r2SCAN ΔSCF on r2SCAN+rVV10 geometries gives a surface Al atom (bonded to 3 O, and to S of the adsorbate; 0.2 Å below the adsorbate-free surface's top heavy atom) beside intact adsorbed H2S on clean amorphous Al₂O₃ surface (adsorbed at a surface density of 0.90 × 10¹⁴ per cm²) (remark: its lab check passed, but had no case like this; one small patch, and a learned potential made the glass; its calibration, in a metal, may not carry over; at best metastable, as a reacted form is lower) an Al 2p3/2 BE (vs. E_vac of the adsorbate-free surface, one-point calibration to experiment) of 79.45 eV.